Calculated properties

[PBE+D3(BJ)] B2Ga2N3P in Pmm2, at 2 gigapascals: density of states within about 0.2 eV of the Fermi level = 0.185 states/eV per atom
[PET-OMat-S (machine-learned potential)] HgMgPb3Te5 in R3m, +2.4% uniaxial deformation along [0001]: volume = 33 Å³ per atom